Computed values

compound & symmetry & system & theory & calculated electronic band gap [eV] \\
\hline
GeSSe & - & sheet, on the lattice of HfSSe & optB88-vdW & 0.30 \\
L12 SnPt3 & Pm-3m & - & PBE & 0.00 \\